Calculated properties

| compound | system | functional | remark | activation barrier relative to the adsorbed reactant [eV] | activation barrier for the back reaction starting from separately adsorbed products [eV] | transition-state destabilization relative to the clean surface, both energies referenced to the gas (positive = less stable) [eV] |
|---|---|---|---|---|---|---|
| surface reaction CH3CH2OH_ads → CH3CH2O_ads + H_ads on Rh(111) with 3.0 × 10¹⁴ cm⁻² of preadsorbed PF3 | surface cell area 1.01 nm² | r2SCAN+rVV10//rev-vdW-DF2 | the same calculation in rev-vdW-DF2 missed its lab check on clean surfaces' barriers; the slab's lower magnetic state isn't used | 0.91 | 1.19 | -0.06 |